First-principles data

Q: What does r2SCAN+rVV10 give for a neutral vacancy on the Cl sublattice (site 1 of 2) in PbAgNa2Cl6 (#146) (30-atom supercell)?
A: The density of states within about 0.4 eV of the Fermi energy is 0.232 states/eV per atom.

Task: estimate the r2SCAN+SOC result for Hf incorporated on the Ca sublattice in Mg3Ca (#194) (1 out of 12).
Answer: density of states within about 0.4 eV of the Fermi energy 0.570 states/eV per atom

Task: estimate the HSE06 result for a neutral interstitial O atom in MoHfAs (#157) (27-atom supercell).
Answer: density of states within about 0.4 eV of the Fermi energy 0.284 states/eV per atom

Task: estimate the vdW-DF-cx result for In5CP3N (Cm).
Answer: density of states within about 0.4 eV of the Fermi energy 0.461 states/eV per atom

Task: estimate the vdW-DF2 result for SnZr4C2As (#38).
Answer: density of states within about 0.4 eV of the Fermi energy 0.364 states/eV per atom

Task: estimate the r2SCAN+SOC result for a neutral vacancy on the Sn sublattice in SnCuNb2 (#123) (32-atom supercell).
Answer: density of states within about 0.4 eV of the Fermi energy 0.546 states/eV per atom

Task: estimate the r2SCAN result for Ga incorporated on the In sublattice in In3Fe2Hf3 (#157) (1 out of 9).
Answer: density of states within about 0.4 eV of the Fermi energy 0.704 states/eV per atom

Task: estimate the SOGGA result for a neutral vacancy on the Fe sublattice (next to 11 Fe and 3 Ge) in Fe5Ge (#164) (36-atom supercell).
Answer: density of states within about 0.4 eV of the Fermi energy 0.836 states/eV per atom, spin polarization P close to the Fermi level -22.09 %, total spin moment m_s of the cell 65.58 Bohr magnetons and largest local spin magnetic moment μ_spin 2.549 Bohr magnetons

Task: estimate the HSE06 result for F incorporated on the N sublattice in Ti4N (#65) (1 out of 6).
Answer: density of states within about 0.4 eV of the Fermi energy 0.427 states/eV per atom

Q: What does OFR2 give for neutral Ta on the W site in AlWTa2 (#123) (32-atom supercell)?
A: The density of states within about 0.4 eV of the Fermi energy is 0.576 states/eV per atom.

Q: What does optB88-vdW give for HgMoNiIr (I4/mmm)?
A: The density of states within about 0.4 eV of the Fermi energy is 0.625 states/eV per atom.

Task: estimate the HSE06 result for Sc incorporated on the Zr sublattice in Zr2YN3 (#164) (1 out of 8).
Answer: density of states within about 0.4 eV of the Fermi energy 0.218 states/eV per atom

Task: estimate the r2SCAN+SOC result for ordered Sn0.25Ge0.625Si0.125 (#6).
Answer: density of states within about 0.4 eV of the Fermi energy 0.049 states/eV per atom

Task: estimate the vdW-DF result for W3Si5C8 (#8).
Answer: density of states within about 0.4 eV of the Fermi energy 0.219 states/eV per atom

Q: What does HSE06 give for Al8HgAg15 (#12)?
A: The density of states within about 0.4 eV of the Fermi energy is 0.219 states/eV per atom.

Task: estimate the PBEsol result for Mn substituting for Co in RuCoCu2 (P4/mmm) (1 in 9).
Answer: density of states within about 0.4 eV of the Fermi energy 1.119 states/eV per atom, spin polarization P close to the Fermi level -28.33 %, total spin moment m_s of the cell 18.74 Bohr magnetons and largest local spin magnetic moment μ_spin 3.267 Bohr magnetons